DFT results

Task: estimate the vdW-DF2 result for a Mn substitutional on In in WZ indium(III) phosphide (1 in every 18 substituted).
Answer: net spin moment of the cell 4 μB and largest spin moment on one atom 3.811 μB

Q: What does PBEsol+D3(BJ) give for Au substituting for Mg in Li2MgBr4 [Cmmm] (1 in 8)?
A: The net spin moment of the cell is 1 μB and the largest spin moment on one atom is 0.351 μB.